Calculations on the gas-phase ligand-exchange reaction BBr3 + GeH4 → BHBr2 + GeH3Br with ωB97X-D3(BJ) yield a singlet TS entropy relative to isolated reactants (T = 298 K, p = 1 bar) of -140.0 J/(mol K) and a vibrational zero-point component of Δ‡H on the singlet PES referenced to the separated reactants of 10.0 kJ/mol.
With ωB97X-D3(BJ), we obtain for the oxidative addition reaction RhCl(PF3) + HBr → RhHBrCl(PF3) in the gas phase a triplet-path activation entropy from the free reactants (298 K, 1 bar) of -125.4 J/(mol K) and a vibrational zero-point energy of the triplet transition state relative to that of the isolated reactants of -1.5 kJ/mol.
With ωB97X-D3(BJ), we obtain for the gas-phase protolysis Ni(CH2CHCH2)Cp + CH3C(O)OH → Ni(CH2CHCH2)(CH3C(O)O) + CpH a singlet TS entropy relative to isolated reactants (T = 298 K, p = 1 bar) of -175.4 J/(mol K) and a vibrational zero-point component of Δ‡H on the singlet PES referenced to the separated reactants of -11.5 kJ/mol.
With ωB97X-D3(BJ), we obtain for the gas-phase protolysis Ti(CH3)Cl3 + N2H4 → Ti(NH2NH)Cl3 + CH4 a singlet TS entropy relative to isolated reactants (T = 298 K, p = 1 bar) of -179.1 J/(mol K) and a vibrational zero-point component of Δ‡H on the singlet PES referenced to the separated reactants of -1.9 kJ/mol.
With ωB97X-D3(BJ), we obtain for the gas-phase reaction VCl4 + H2O2 → V(OOH)Cl3 + HCl a doublet TS entropy relative to isolated reactants (T = 298 K, p = 1 bar) of -166.9 J/(mol K) and a ZPE(TS) − ΣZPE(isolated reactants) for the doublet path of -5.6 kJ/mol.
With ωB97X-D3(BJ), we obtain for the gas-phase reaction Ta(CH3O)2(OH)3 + H2O → Ta(CH3O)(OH)4 + CH3OH a singlet TS entropy relative to isolated reactants (T = 298 K, p = 1 bar) of -163.0 J/(mol K) and a vibrational zero-point component of Δ‡H on the singlet PES referenced to the separated reactants of 0.5 kJ/mol.
With ωB97X-D3(BJ), we obtain for the gas-phase protolysis Si(CH3)2(N(CH3)2)(OCH3) + CH3OH → Si(CH3)(N(CH3)2)(OCH3)2 + CH4 a singlet TS entropy relative to isolated reactants (T = 298 K, p = 1 bar) of -196.1 J/(mol K) and a vibrational zero-point component of Δ‡H on the singlet PES referenced to the separated reactants of -0.4 kJ/mol.
With ωB97X-D3(BJ), we obtain for the gas-phase reaction Sn(CH3)4 + CH3SH → Sn(CH3S)(CH3)3 + CH4 a singlet TS entropy relative to isolated reactants (T = 298 K, p = 1 bar) of -158.1 J/(mol K) and a vibrational zero-point component of Δ‡H on the singlet PES referenced to the separated reactants of -1.7 kJ/mol.